Calculated properties

orthorhombic CsKLi2Cl4 (Cmmm) by MACE-MPA-0 (machine-learned potential) (remark: doubtful: the cell and its end members may not have kept one structure) => mixing energy relative to CsK3Cl4 and CsLi3Cl4 in the Cmmm structure 113.7 meV per atom